According to r2SCAN meta-GGA, BaGa₂Ge₂O₈ in P2₁/c has an isochoric specific heat capacity (298 K) of 0.435 kJ/(kg K).

At the r2SCAN meta-GGA level, K3Y(BO3)2 in Pnnm (at 300 K) shows a cutoff frequency for 50% of the phonon heat transport of 88 1/cm and a cutoff frequency for 90% of the phonon heat transport of 257 1/cm.

At the r2SCAN+U level, AgCuFeF₆ in C2/c (for T = 300 K) shows a phonon thermal conductivity in the a direction inside one 100 nm grain of 1.2 W/mK, a single-grain lattice thermal conductivity κ_l (b axis, 100 nm grain) of 1.3 W/mK and a c-axis κ_ph within one 100 nm crystallite of 0.72 W/mK.

At the r2SCAN + SOC level, electrons in Ba₅Cd₂Sb₄O₂ in C2/m (remark: The undoped crystal's own electrons and holes change the coefficient by 10 μV/K or more up to 10¹⁸ per cm³ at 300 K, up to 10¹⁹ at 600 K and up to 10²⁰ at 900 K, and the second set's often at heavier doping and lower temperature too. Those values hang on the gap, and on giving electrons and holes the same relaxation time. r2SCAN usually makes a gap too narrow. HSE06 gives these bands a gap of 0.37 eV) shows a Seebeck coefficient α for a doping density of 1e+18/cm³ at 300 K of -197 μV K⁻¹, a Seebeck coefficient α for a doping density of 1e+19/cm³ at 300 K of -256 μV K⁻¹ and a Seebeck coefficient α for a doping density of 1e+20/cm³ at 300 K of -93 μV K⁻¹.